- an intermediate of the gas-phase ligand exchange RhCl3 + AlI3 → RhCl2I + AlClI2, singlet, with both the old and the new bonds: ωB97X-D3(BJ) Al-Cl internuclear distance for the bond formed in going from reactants to products 2.17 Å, Al-Cl MBO (bond formed on reaction) 0.87